Calculated properties

We ran LAK on r²SCAN geometries on an In atom (bonded to 5 O at 2.06 to 2.19 Å) in low-density amorphous InGaZnO4 (5.53 g/cm³) (quenched, defect-free, sample ID 8) (remark: such values missed their lab check, which had only other elements; a learned potential made the glass) and found that its QCC C_Q for In-115 is 201 MHz.